Calculated properties

compound; system; method; remark; result
O vacancy near the SiO2/Al0.25Ga0.75N interface, polar faces of Al0.25Ga0.75N; 4.1 Å into amorphous SiO2 from interface 2 (N face, (000-1), of Al0.25Ga0.75N), site bonded to 2 Si; HSE06 hybrid DFT; "one site in one model; this method missed its lab check"; "trap energy E_T − E_V for the +2/0 transition, with respect to the Al0.25Ga0.75N valence band 1.13 eV; CTL (+2/0) depth below the Al0.25Ga0.75N CBM 2.59 eV; thermodynamic transition level ε(+2/0) relative to the valence band maximum of amorphous SiO2 1.97 eV; (+2/0) charge transition level below the CBM of amorphous SiO2 5.51 eV"
aluminum vacancy near the Al2O3/Al0.25Ga0.75N(0001) interface; Al0.25Ga0.75N side of interface 2, the N-face (000-1) of Al0.25Ga0.75N facing Al2O3, 4.1 Å in, 4 N neighbours; HSE06 hybrid DFT; "one site in one model; the defect moves or rebonds away from this site; not converged with the cell's size; this method missed its lab check"; "trap energy E_T − E_V for the +4/+3 transition, with respect to the Al0.25Ga0.75N valence band 0.26 eV; CTL (+4/+3) depth below the Al0.25Ga0.75N CBM 3.45 eV; thermodynamic transition level ε(+4/+3) relative to the valence band maximum of amorphous Al2O3 1.30 eV; (+4/+3) charge transition level below the CBM of amorphous Al2O3 4.14 eV"
an Al vacancy near the interface of Si3N4 on the polar faces of Al0.25Ga0.75N; 3.9 Å into the Al0.25Ga0.75N from interface 2, the N face, (000-1), of Al0.25Ga0.75N against Si3N4, at a site bonded to 4 N; HSE06 hybrid DFT; "one site in one model; a nearby site is lower; a lower state of another sort isn't counted; this method missed its lab check"; "trap energy E_T − E_V for the -1/-2 transition, with respect to the Al0.25Ga0.75N valence band 2.13 eV; CTL (-1/-2) depth below the Al0.25Ga0.75N CBM 1.59 eV; thermodynamic transition level ε(-1/-2) relative to the valence band maximum of amorphous Si3N4 1.70 eV; (-1/-2) charge transition level below the CBM of amorphous Si3N4 2.74 eV"